Calculated properties

With DFT-r2SCAN, we obtain for LiNbO3 (space group R3c) (LiNbO3-type structure, in shear on (01-12) along [0-111], other stresses relaxed) an interatomic distance of the most elongated Nb-O neighbor pair at 21% applied shear strain of 2.909 Å.